- Y$_3$Si [Pnma]: SevenNet-l3i5 (machine-learned potential) (remark: without LO-TO splitting) highest phonon wavenumber at q = 0 (without LO–TO splitting) 265 1/cm
- Mg$_2$MnSe$_3$ [Imm2]: PBEsol (remark: not the ground state; without LO-TO splitting) highest phonon wavenumber at q = 0 (without LO–TO splitting) 283 1/cm
- Y$_3$PtIn$_3$Sn$_2$ [P$\bar{6}$2m]: PBEsol (remark: without LO-TO splitting) highest phonon wavenumber at q = 0 (without LO–TO splitting) 179 1/cm
- Ir3Ni [P4/mmm]: PBEsol (remark: without LO-TO splitting) highest phonon wavenumber at q = 0 (without LO–TO splitting) 255 1/cm
- Sr6Sb3O2 [I4/mmm]: MACE-MPA-0 (machine-learned potential) (remark: without LO-TO splitting) highest phonon wavenumber at q = 0 (without LO–TO splitting) 349 1/cm
- InVSe$_2$ [P$\bar{6}$m2]: PBEsol (remark: without LO-TO splitting) highest phonon wavenumber at q = 0 (without LO–TO splitting) 384 1/cm
- CoCu$_3$Al$_5$ [I$\bar{4}$m2]: r²SCAN (remark: doubtful; without LO-TO splitting) highest phonon wavenumber at q = 0 (without LO–TO splitting) 349 1/cm
- LaAu$_2$AgAl$_2$ [P$\bar{3}$m1]: PBEsol (remark: without LO-TO splitting) highest phonon wavenumber at q = 0 (without LO–TO splitting) 271 1/cm